Simulation summary

r2SCAN predicts that GeIrSe (P21/c, No. 14) has an elastic stiffness constant C46 of -24.9 GPa.